Simulation summary

| Compound | Symmetry | Theory | ρ0λ along c [10⁻¹⁶ Ω m²] |
|---|---|---|---|
| Cu₂ScSi₂ | No. 139 | r2SCAN | 18.83 |